Calculated properties

We ran evGW0 on NaSb (space group P2_1/c, No. 14) (using the r2SCAN-rVV10 relaxed structure) and found that its computed band gap E_g is 1.2 eV. Measurements on it find a band gap of 0.8 eV (monoclinic, approximate).
We ran PBE0 on Rb4Ge(P2S6)2 (space group C2/c, No. 15) (using the r2SCAN-rVV10 relaxed structure) and found that its computed band gap E_g is 3.9 eV. Measurements on Rb4Ge(P2S6)2 (monoclinic) find a band gap of 3.0 eV.
We ran vdW-DF-cx on PtS (space group P4_2/mmc, No. 131) and found that its computed band gap E_g is 0.5 eV. When it is measured, the band gap is 0.64 eV (thermal gap).
We ran mBJ on rock-salt RbBr (space group Fm-3m) (on the r2SCAN+rVV10 structure) and found that its computed band gap E_g is 7.3 eV. In experiments on it, the band gap is 7.2 eV (NaCl structure).